DFT (r2SCAN) gives a Sc atom occupying a Zn lattice site in monoclinic zinc tungstate (dopant: Sc, 25%) a net μ$_{spin}$ per cell of 1 μB and a highest spin magnetic moment among all atomic sites of 0.199 μB.

DFT (LDA) gives a neutral Cu interstitial in Zn2Cr3AlSe8 [R-3m] (28-atom cell) (remark: doubtful: the moment doesn't fit the electron count, so bands are partly filled on this k-mesh) a net μ$_{spin}$ per cell of 18.78 μB and a highest spin magnetic moment among all atomic sites of 3.389 μB.

PBEsol+U predicts that Cu substituting for Zn in Zn2SiO5 [Cm] (1 in 8) has a net μ$_{spin}$ per cell of 1 μB and a highest spin magnetic moment among all atomic sites of 0.636 μB.

DFT (PBEsol) predicts that a Ca atom occupying a Lu lattice site in Lu$_2$MnSe$_4$ [No. 141] (substitution level 1/8) has a net μ$_{spin}$ per cell of 19 μB and a highest spin magnetic moment among all atomic sites of 4.155 μB.

HISS gives a neutral O-site vacancy (next to 1 Bi) in Gd$_6$BiO$_{12}$ [No. 148] (supercell size: 38 atoms) a net μ$_{spin}$ per cell of 84 μB and a highest spin magnetic moment among all atomic sites of 6.927 μB.

DFT (r2SCAN) gives an O atom occupying a F lattice site (next to 1 Co) in BiCo$_2$F$_9$ [No. 150] (substitution level 1/27) (remark: not the ground state) a net μ$_{spin}$ per cell of 23 μB and a highest spin magnetic moment among all atomic sites of 3.186 μB.

PBEsol+SOC gives a Be atom occupying a Si lattice site in scheelite-type zirconium silicate (substitution level 1/4) a net μ$_{spin}$ per cell of 2 μB, a highest spin magnetic moment among all atomic sites of 0.477 μB and a largest single-atom μ$_{orb}$ (magnitude) of 0.003 μB.

AM05+U gives a neutral He interstitial in K2FeO6I [Fm-3m] (40-atom cell) (remark: not the ground state) a net μ$_{spin}$ per cell of 20 μB and a highest spin magnetic moment among all atomic sites of 4.221 μB.

mTASK gives a Cd atom occupying a Ga lattice site (site 2 of 2) in In$_2$Ga$_3$N$_5$ [No. 44] (substitution level 1/9) (remark: doubtful: the moment doesn't fit the electron count, so bands are partly filled on this k-mesh) a net μ$_{spin}$ per cell of 0.834 μB and a highest spin magnetic moment among all atomic sites of 0.155 μB.

r²SCAN+D3(BJ) predicts that a neutral P-site vacancy (site 3 of 6) in Ga$_2$AlP$_3$ [No. 8] (supercell size: 36 atoms) (remark: doubtful: the moment doesn't fit the electron count, so bands are partly filled on this k-mesh) has a net μ$_{spin}$ per cell of 0.667 μB and a highest spin magnetic moment among all atomic sites of 0.063 μB.

r²SCAN+rVV10 gives an In atom occupying a Sn lattice site in Na$_2$CdSnBr$_6$ [No. 146] (substitution level 1/4) a net μ$_{spin}$ per cell of 1 μB and a highest spin magnetic moment among all atomic sites of 0.360 μB.

DFT (r2SCAN) predicts that an O atom occupying a N lattice site (site 3 of 8) in Sc$_3$InAl$_4$N$_8$ [No. 6] (dopant: O, 4.17%) has a net μ$_{spin}$ per cell of 1 μB and a highest spin magnetic moment among all atomic sites of 0.111 μB.

DFT (r2SCAN) predicts that Cr substituting for Nb in NbAs2 [C2/m] (10% Cr) has a net μ$_{spin}$ per cell of 1 μB and a highest spin magnetic moment among all atomic sites of 2.375 μB.

r²SCAN+D3(BJ)-ATM gives a Ge atom occupying an I lattice site in potassium difluoroiodate [No. 29] (substitution level 1/4) a net μ$_{spin}$ per cell of 1 μB and a highest spin magnetic moment among all atomic sites of 0.315 μB.

HLE16 gives Br substituting for O (next to 2 Al and 1 V) in AlVO4 [Pnc2] (1 in 16) a net μ$_{spin}$ per cell of 1.001 μB and a highest spin magnetic moment among all atomic sites of 1.363 μB.

N12 predicts that a Re atom occupying a Sn lattice site in stannite-type Cu$_2$HgSnSe$_4$ (substitution level 1/4) (remark: doubtful: the moment doesn't fit the electron count, so bands are partly filled on this k-mesh) has a net μ$_{spin}$ per cell of 1.235 μB and a highest spin magnetic moment among all atomic sites of 0.660 μB.

r²SCAN+D3(BJ) predicts that a La atom occupying a Ba lattice site in Ba$_2$BiTaO$_6$ [No. 148] (substitution level 1/8) has a net μ$_{spin}$ per cell of 1 μB and a highest spin magnetic moment among all atomic sites of 0.156 μB.

DFT (PBEsol) predicts that a S atom occupying a Cl lattice site in CsClF$_2$ [No. 12] (substitution level 1/8) has a net μ$_{spin}$ per cell of 1 μB and a highest spin magnetic moment among all atomic sites of 0.374 μB.

hybrid DFT (HSE06) gives a neutral Li-site vacancy in Li$_2$HgSiSe$_4$ [No. 121] (supercell size: 32 atoms) (remark: doubtful) a net μ$_{spin}$ per cell of 0.000 μB and a highest spin magnetic moment among all atomic sites of 0.000 μB.

rVV10 predicts that a W atom occupying a Sb lattice site in Sb$_2$Se$_2$Te [No. 166] (substitution level 1/14) has a net μ$_{spin}$ per cell of 2.955 μB and a highest spin magnetic moment among all atomic sites of 1.428 μB.

SOGGA predicts that a vanadium atom occupying a Cr lattice site (4-fold site) in MgCr$_5$Se$_8$ [No. 119] (substitution level 1/10) has a net μ$_{spin}$ per cell of 31 μB and a highest spin magnetic moment among all atomic sites of 3.544 μB.

DFT (r2SCAN) gives a neutral Cr interstitial in MgCrF6 [P312] (24-atom cell) a net μ$_{spin}$ per cell of 12 μB and a highest spin magnetic moment among all atomic sites of 2.573 μB.

DFT (PBEsol) predicts that a Sn atom occupying a Bi lattice site in CsNaTlBi [No. 160] (substitution level 1/8) (remark: doubtful: the moment doesn't fit the electron count, so bands are partly filled on this k-mesh) has a net μ$_{spin}$ per cell of 0.778 μB and a highest spin magnetic moment among all atomic sites of 0.149 μB.

DFT (PBEsol) gives a Zn atom occupying a Bi lattice site (3-fold site) in CaBi$_2$TiO$_6$ [No. 146] (substitution level 1/6) (remark: doubtful: the moment doesn't fit the electron count, so bands are partly filled on this k-mesh) a net μ$_{spin}$ per cell of 0.875 μB and a highest spin magnetic moment among all atomic sites of 0.165 μB.

DFT (r2SCAN) predicts that Co substituting for Cr in Rb2CrH5 [P4/mmm] (1 in 4) (remark: not the ground state) has a net μ$_{spin}$ per cell of 9 μB and a highest spin magnetic moment among all atomic sites of 2.369 μB.

r²SCAN+rVV10 predicts that a neutral F vacancy (next to 1 Cr and 1 Ni) in Na2NiCrF7 [Imma] (44-atom cell) (remark: not the ground state) has a net μ$_{spin}$ per cell of 19 μB and a highest spin magnetic moment among all atomic sites of 2.564 μB.

DFT (PBEsol) gives a neutral Ga vacancy (next to 3 As and 1 P) in InGa3P2As2 [P3m1] (32-atom cell) (remark: doubtful: the moment doesn't fit the electron count, so bands are partly filled on this k-mesh) a net μ$_{spin}$ per cell of 0.889 μB and a highest spin magnetic moment among all atomic sites of 0.193 μB.

PBEsol+D3(BJ) gives a Pb atom occupying a Hg lattice site in beta-mercury sulfide (dopant: Pb, 3.7%) (remark: doubtful) a net μ$_{spin}$ per cell of 0.248 μB and a highest spin magnetic moment among all atomic sites of 0.049 μB.

r²SCAN+rVV10 predicts that a neutral La-on-Ba antisite defect in BaLaF$_5$ [No. 15] (supercell size: 28 atoms) has a net μ$_{spin}$ per cell of 1 μB and a highest spin magnetic moment among all atomic sites of 0.234 μB.

DFT (PBEsol) predicts that a Sb atom occupying a Pb lattice site in NaPbIrH$_6$ [No. 216] (substitution level 1/4) has a net μ$_{spin}$ per cell of 0.926 μB and a highest spin magnetic moment among all atomic sites of 0.148 μB.

DFT (r2SCAN) gives a neutral Pb-on-Te antisite defect (site 2 of 2) in Pb$_4$SeTe$_3$ [No. 65] (supercell size: 32 atoms) (remark: doubtful: the moment doesn't fit the electron count, so bands are partly filled on this k-mesh) a net μ$_{spin}$ per cell of 1.477 μB and a highest spin magnetic moment among all atomic sites of 0.398 μB.

DFT (PBEsol) gives a H atom occupying an O lattice site (next to 1 Ga and 2 Sc) in ScGaO$_3$ [No. 15] (substitution level 1/24) (remark: doubtful: the cell isn't fully relaxed) a net μ$_{spin}$ per cell of 1 μB and a highest spin magnetic moment among all atomic sites of 0.117 μB.